DFT results

Formula, Space group, Case, Method, Remark, Result
CrPd₂O₆, "C2/m, #12", "two-dimensional structure, 3-layer slab", N12, -, max. atomic spin moment ms 1.963 Bohr magnetons
ZrBi, P4/nmm, "(110) surface, 11.2 Å film", r²SCAN, -, surface formation energy 0.64 J m-2
ZrTi₅Ge₃, "Amm2, #38", -, AM05, doubtful: it includes the strain energy of another functional's geometry, ΔH_mix relative to Zr₂Ge (P6̄2m) and Ti₂Ge (P6̄2m) 64.27 meV/atom
Y₆GaSn₂, "P6̄2m, #189", "(101̄0)-oriented surface, 7.1 Å slab", HSE06, -, DOS within ~0.2 eV of EF 0.861 states/eV per atom
FeAuSb4, P21/c, "(010) surface, 9.6 Å film", PBEsol, -, surface formation energy 0.70 J m-2
V₂AuS₄, "Imm2, #44", "(110)-oriented surface, 12.3 Å slab", HSE06, doubtful: it includes the strain energy of another functional's geometry, surface formation energy 0.75 J m-2
Mg₂Sc₃Ag, "P4/mmm, #123", -, r²SCAN, -, volume per atom 22.0 Å³/atom
Na, "Im3̄m, #229", "(111)-oriented surface, 4.8 Å slab", r²SCAN, doubtful, DOS within ~0.2 eV of EF 0.518 states/eV per atom
Pt4S3Se3Te2, P1, "V substituting for Pt (next to 5 S and 1 Se), 1 in 8", HSE06+D3(BJ), doubtful: it includes the strain energy of another functional's geometry, substitution energy E_sub -1.83 eV
TaTe4I, P-1, "sheet, 2 layers", HSE06+D3, -, nearest-neighbor distance averaged over all atoms 2.871 Å; geometric thickness (center to center of the outermost atoms) 11.37 Å; avg. interlayer spacing 6.902 Å
Ir₄Co, "I4/m, #87", "(110)-oriented surface, 12.6 Å slab", SCAN+rVV10, doubtful: it includes the strain energy of another functional's geometry, surface formation energy 3.88 J m-2
GaSF, "Pnnm, #58", "two-dimensional structure, 2-layer slab", HSE06+D3, -, IP 9.45 eV
Y₃Rh₂Au₃, "P6̄2m, #189", "(101̄0)-oriented surface, 12.3 Å slab", HSE06, -, calculated band gap 0.00 eV
mu-Ta₆Fe₇, -, -, PBEsol, -, DOS within ~0.4 eV of EF 1.070 states/eV per atom; spin polarization P close to the Fermi level -9.15 %; max. atomic spin moment ms 1.328 Bohr magnetons
Al₃PAsSb, "P3m1, #156", "Si substituting for Sb (Si_{Sb}), biaxially strained by +2.4% in the ordered crystal's own (0001) plane, 1 out of 4", PBEsol, -, substitution energy E_sub 0.96 eV
Cu₂Bi₂O₂SSe, "P4mm, #99", -, LDA, doubtful: the gap is so narrow that the bands may be inverted, direction-averaged hole mass mh (harmonic mean) 0.491 m_0
Hf₂ZrS₂Se₄, "P3̄m1, #164", "Ta substituting for Zr (Ta_{Zr}), sublattice concentration 1/4", HLE17, doubtful, net spin magnetization integrated over the cell 1 Bohr magnetons; max. atomic spin moment ms 0.586 Bohr magnetons
stibnite Sb2S3, Pnma, "Ni substituting for Sb (5-fold site), 1 in 16", PBEsol, -, net spin magnetization integrated over the cell 1 Bohr magnetons; max. atomic spin moment ms 0.542 Bohr magnetons
ScCo4Al8, Immm, "Pb substituting for Al (next to 5 Al, 4 Co and 1 Sc), 1 in 16", PBEsol, doubtful: it relaxed to a cell whose proportions differ from the given one's by over 8%, substitution energy E_sub 1.81 eV
Hg₂Zn₂S₃Te, "P3m1, #156", "(112̄0)-oriented surface, 10.1 Å slab", HISS, -, calculated band gap 1.72 eV
ZrRhAs, "Pnma, #62", -, PBEsol, -, heat of formation -1.14 eV atom⁻¹
BaMgBiH, "P3m1, #156", "(112̄0)-oriented surface, 9.6 Å slab", HSE06, -, calculated direct band gap 2.037 eV
ScTi₂Al₄, "I4/mmm, #139", "W substituting for Ti (W_{Ti}), sublattice concentration 1/8", r²SCAN, -, cell length a 6.719 Å; cell length c 5.356 Å; ⟨d⟩ from the doped site to its 10 NNs 2.721 Å; relative change in volume per atom -0.931 %
LuScB₂O₆, "R3̄, #148", "neutral vacant O site (Va_{O}), 40-atom simulation cell", r²SCAN, -, average outward movement of the atoms coordinating the defect site -0.170 Å; maximum atomic displacement in the host lattice 0.172 Å